Computed values

| formula | system | method | remark | result |
|---|---|---|---|---|
| the reaction Ir(CH2CHCH2)(CO)3* → Ir(CO)3* + CH2CHCH2* on Ir(211) precovered with 2.2 CH2CHCH2 per nm² | 1.82 nm² cell | rev-vdW-DF2 | this method missed its lab check on clean surfaces' barriers; it may split as it lands; only an estimate, as no saddle converged | transition-state energy relative to the adsorbed reactant 0.48 eV |
| elementary step Rh(CH2CHCH2)(CO)2* → Rh(CH2CHCH2)(CO)* + CO* on Rh(211) at an O precoverage of 7.5 nm⁻² | periodic surface cell of 1.07 square nanometres | r2SCAN+rVV10//rev-vdW-DF2 | the same calculation in rev-vdW-DF2 missed its lab check on clean surfaces' barriers; the layer rearranges into a higher form than its reference, and a lower one may exist; the slab's lower magnetic state isn't used | transition-state energy relative to the adsorbed reactant 0.42 eV; transition-state energy referenced to the vapour-phase reactant -2.59 eV |
| the reaction SiBrI* → SiI* + Br* on Si-terminated ZrSi2(021) (axes c < a < b) | - | rev-vdW-DF2 | this method missed its lab check | transition-state energy relative to the adsorbed reactant 0.10 eV |
| the reaction AlH3(N(CH3)3)* → AlH3* + N(CH3)3* on Al-terminated θ-CuAl2(001) precovered with 0.5 iPr-amd per nm² | 1.83 nm² cell, iPr-amd: N,N'-diisopropylacetamidinate | rev-vdW-DF2 | this method missed its lab check on clean surfaces' barriers; only an estimate, as no saddle converged | transition-state energy relative to the adsorbed reactant 0.73 eV; transition-state energy referenced to the vapour-phase reactant -0.93 eV |
| reaction Ru(CH2CHCHCH2)(PhEt)* → Ru(CH2CHCHCH2)* + PhEt* on Ru(10-15) precovered with 1.2 PhEt per nm² | 1.69 nm² cell, PhEt: ethylbenzene | optB88-vdW//rev-vdW-DF2 | the same calculation in rev-vdW-DF2 missed its lab check on clean surfaces' barriers; an adsorbate's ring lies on the surface, and has nearly left its metal; the barrier may be too high, as the path starts above the reactants' lowest state; the saddle has no imaginary mode on a rigid slab | transition-state energy relative to the adsorbed reactant 0.70 eV |
| SiH3CH3* → SiH2CH3* + H* on Si-terminated C54-TiSi2(111) with preadsorbed CH3CH(CH3)O at 4.4 nm⁻² | periodic surface cell of 1.36 square nanometres | rev-vdW-DF2 | this method missed its lab check on clean surfaces' barriers; the surface itself rearranges; the layer rearranges into a lower form than its reference; an adsorbed state may be short-lived; the layer has a lower arrangement that the search missed; the saddle has no imaginary mode on a rigid slab; counts from the reactant's rearranged layer; the top may be too high, as its layer is in a higher form than the reactant's; the search may have missed a lower arrangement of the layer; a reactant or product has no intact minimum | transition-state energy relative to the adsorbed reactant 1.24 eV |
| decomposition of adsorbed RuCl(CO) to adsorbed RuCl and adsorbed CO on Al/Ru-terminated RuAl(110) | - | rev-vdW-DF2 | this method missed its lab check; the barrier may be too low, as DFT didn't follow the whole path; an earlier saddle may be higher | transition-state energy relative to the adsorbed reactant 0.40 eV |
| the reaction CH3CHCHC* → CH2CHCHC* + H* on Co(0001) | - | RPBE//rev-vdW-DF2 | - | transition-state energy relative to the adsorbed reactant 0.60 eV |
| dissociation of adsorbed Al(CH3O)I into Al(CH3O)* and I* on Al-terminated ZrAl3(110) (D0₂₃ structure) | - | r2SCAN+rVV10//rev-vdW-DF2 | the same calculation in rev-vdW-DF2 missed its lab check | transition-state energy relative to the adsorbed reactant 0.55 eV |
| the reaction H2* → 2 H* on Al-terminated Al3Ti(110) precovered with 11.4 Cl per nm² | 1.4 nm² cell | optB88-vdW//rev-vdW-DF2 | the same calculation in rev-vdW-DF2 missed its lab check on clean surfaces' barriers; the surface itself rearranges; an adsorbed state may be short-lived; the layer has a lower arrangement that the search missed; the barrier may be far too high, as the path may not begin at the reactant's lowest pose; may include a further rebuilding of the surface; a lower path may have been missed; DFT didn't follow the whole path | transition-state energy relative to the adsorbed reactant 0.87 eV |
| CoCl2* → CoCl* + Cl* on Co-precovered Al/Co-terminated CoAl(110) (17.6 Co/nm²) | periodic surface cell of 0.91 square nanometres | optB88-vdW//rev-vdW-DF2 | the same calculation in rev-vdW-DF2 missed its lab check on clean surfaces' barriers; it may split as it lands; the barrier may be too high, as the path starts above the reactants' lowest state | transition-state energy relative to the adsorbed reactant 0.35 eV |
| the reaction H2* → 2 H* on Si-terminated tetragonal WSi2(112) precovered with 9.6 Cl per nm² | 1.24 nm² cell | optB88-vdW//rev-vdW-DF2 | the same calculation in rev-vdW-DF2 missed its lab check on clean surfaces' barriers; a stray imaginary mode, so a lower structure may lie near; the surface itself rearranges; the layer rearranges into a lower form than its reference; the barrier may be far too high, as the path may not begin at the reactant's lowest pose; the saddle has no imaginary mode on a rigid slab; counts from the reactant's rearranged layer; the search may have missed a lower arrangement of the layer; may include a further rebuilding of the surface; DFT didn't follow the whole path | transition-state energy relative to the adsorbed reactant 0.70 eV |
| surface reaction CH3NH* → CH2NH* + H* over η2-CuAl(001) (Al/Cu termination, b < c < a setting) | - | optB88-vdW//rev-vdW-DF2 | the same calculation in rev-vdW-DF2 missed its lab check; the saddle is mainly another motion than the bond's breaking | transition-state energy relative to the adsorbed reactant 1.18 eV |
| surface step Rh(CH2CHCH2)(CO)2(ads) → Rh(CH2CHCH2)(CO)(ads) + CO(ads) on Al/Rh-terminated RhAl(110) with a preadsorbed Al(CH3) coverage of 4.0 nm⁻² | periodic surface cell of 1.01 square nanometres | rev-vdW-DF2 | this method missed its lab check on clean surfaces' barriers; an adsorbed state may be short-lived | transition-state energy relative to the adsorbed reactant 0.09 eV |
| surface reaction Mo(N(CH3)2)4(ads) → Mo(CH3NCH2)(N(CH3)2)3(ads) + H(ads) on Mo(321) at a preadsorbed O coverage of 10.8 nm⁻² | periodic surface cell of 1.67 square nanometres | RPBE//rev-vdW-DF2 | the layer rearranges into a higher form than its reference, and a lower one may exist | transition-state energy relative to the adsorbed reactant 0.72 eV; transition-state energy referenced to the vapour-phase reactant 0.81 eV; change in transition-state energy from the clean surface, with both energies relative to the gas 1.18 eV |
| SiCl2SiCl3–Cl bond-breaking step Si2Cl6* → SiCl2SiCl3* + Cl* on Si-terminated t-MoSi2(112) with 1.8 C6H6 nm⁻² preadsorbed | periodic surface cell of 1.65 square nanometres | r2SCAN+rVV10//rev-vdW-DF2 | the same calculation in rev-vdW-DF2 missed its lab check on clean surfaces' barriers | transition-state energy relative to the adsorbed reactant 0.73 eV; transition-state energy referenced to the vapour-phase reactant -0.01 eV |
| surface reaction SiHCl3(a) → SiHCl2(a) + Cl(a) on the Si termination of CoSi2(111) in the presence of 16.1 preadsorbed Si atoms per nm² | periodic surface cell of 1.12 square nanometres | rev-vdW-DF2 | this method missed its lab check on clean surfaces' barriers | transition-state energy relative to the adsorbed reactant 0.61 eV; reverse Ea relative to isolated adsorbed products 1.45 eV; transition-state energy referenced to the vapour-phase reactant 0.25 eV |
| NiSi(010) surface step SiCl3CH2CHCH2(ad) → SiCl2CH2CHCH2(ad) + Cl(ad) (Ni/Si-terminated, cell edges b < a < c) | - | optB88-vdW//rev-vdW-DF2 | the same calculation in rev-vdW-DF2 missed its lab check; the saddle is mainly another motion than the bond's breaking | transition-state energy relative to the adsorbed reactant 0.52 eV; transition-state energy referenced to the vapour-phase reactant -1.59 eV |
| the reaction Pt(CO)* → Pt* + CO* on Si-terminated PtSi(011) (axes b < a < c) precovered with 5.1 Cl per nm² | 1.58 nm² cell | RPBE//rev-vdW-DF2 | the surface itself rearranges; the top lies below the separated reactants or products | transition-state energy relative to the adsorbed reactant 1.57 eV; reverse Ea relative to isolated adsorbed products -0.03 eV; change in transition-state energy from the clean surface, with both energies relative to the gas 0.83 eV |
| the reaction cyclo[C(CH3)CH2CH2CH2CH2]* → cyclo[C(CH3)CH2CH2CH2CH]* + H* on Si-terminated HfSi(210) (axes b < c < a) | - | rev-vdW-DF2 | this method missed its lab check | transition-state energy relative to the adsorbed reactant 0.44 eV |
| dissociation of adsorbed SiH3Cl into adsorbed SiH2Cl and adsorbed H on the Si-terminated (011) surface of IrSi (b < a < c setting) precovered with 10.2 F per nm² | periodic surface cell of 1.57 square nanometres | rev-vdW-DF2 | this method missed its lab check on clean surfaces' barriers; the surface itself rearranges; the layer rearranges into a lower form than its reference; an adsorbed state may be short-lived; it may split as it lands; the layer has a lower arrangement that the search missed; the saddle has no imaginary mode on a rigid slab; counts from the reactant's rearranged layer; the top may be too high, as its layer is in a higher form than the reactant's; the search may have missed a lower arrangement of the layer; may include a further rebuilding of the surface; DFT didn't follow the whole path | transition-state energy relative to the adsorbed reactant 0.25 eV |
| Mo(NH2)(PF3)2* dissociation to Mo(NH)(PF3)2* and H* on the Mo/N termination of β-Mo2N(001) | - | r2SCAN+rVV10//rev-vdW-DF2 | the same calculation in rev-vdW-DF2 missed its lab check | transition-state energy relative to the adsorbed reactant 1.34 eV |
| the reaction SiIOCH(CH3)2* → CH3CH(CH3)O* + SiI* on Si/Ti-terminated Ti5Si3(0001) | - | optB88-vdW//rev-vdW-DF2 | the same calculation in rev-vdW-DF2 missed its lab check; the program warned about an electronic state; the barrier may be too low, as DFT didn't follow the whole path | transition-state energy relative to the adsorbed reactant 0.53 eV |
| the reaction NiCp(NO)* → Ni(NO)* + (Cp)* on Al/Ni-terminated NiAl(110) precovered with 10.7 H per nm² | 0.94 nm² cell | r2SCAN+rVV10//rev-vdW-DF2 | the same calculation in rev-vdW-DF2 missed its lab check on clean surfaces' barriers; the layer rearranges into a higher form than its reference, and a lower one may exist; the barrier may be too high, as the path starts above the reactants' lowest state; the saddle has no imaginary mode on a rigid slab | transition-state energy relative to the adsorbed reactant 3.75 eV |
| the reaction HfCp2Cl2* → HfCp2Cl* + Cl* on Hf/N-terminated HfN(100) | - | rev-vdW-DF2 | this method missed its lab check; the saddle has no imaginary mode on a rigid slab | transition-state energy relative to the adsorbed reactant 0.63 eV; transition-state energy referenced to the vapour-phase reactant -1.13 eV |
| reaction Ti(N(CH3)2)2Cl2* → Ti(N(CH3)2)2Cl* + Cl* on Al-terminated γ-TiAl(110) precovered with 7.3 CH3 per nm² | periodic surface cell of 1.37 square nanometres | rev-vdW-DF2 | this method missed its lab check on clean surfaces' barriers; the surface itself rearranges; the layer rearranges into a lower form than its reference; an adsorbed state may be short-lived; the barrier may be far too high, as the path may not begin at the reactant's lowest pose; counts from the reactant's rearranged layer | transition-state energy relative to the adsorbed reactant 0.68 eV |
| decomposition of adsorbed Ti(C6H6)2(NH3) to adsorbed Ti(C6H6)2 and adsorbed NH3 on N/Ti-terminated TiN(100) | - | rev-vdW-DF2 | this method missed its lab check | transition-state energy relative to the adsorbed reactant 0.21 eV |
| reaction SiHCl3* → SiHCl2* + Cl* on Si-terminated TaSi2(10-12) precovered with 7.9 CH3 per nm² | periodic surface cell of 1.53 square nanometres | r2SCAN+rVV10//rev-vdW-DF2 | the same calculation in rev-vdW-DF2 missed its lab check on clean surfaces' barriers; the surface itself rearranges; the layer has a lower arrangement that the search missed; the barrier may be too high, as the path starts above the reactants' lowest state; the layer rearranges into a higher form than its reference, and a lower one may exist; the barrier may be too low, as DFT didn't follow the whole path | transition-state energy relative to the adsorbed reactant 2.09 eV |
| reaction Ni(CO)4* → Ni(CO)3* + CO* on Ni-terminated δ-Ni2Si(100) (axes b < a < c) precovered with 4.8 I per nm² | periodic surface cell of 1.05 square nanometres | RPBE//rev-vdW-DF2 | the layer rearranges into a higher form than its reference, and a lower one may exist; it may split as it lands; the saddle has no imaginary mode on a rigid slab; the reactant is unbound in this method, so this means little | transition-state energy relative to the adsorbed reactant 0.02 eV |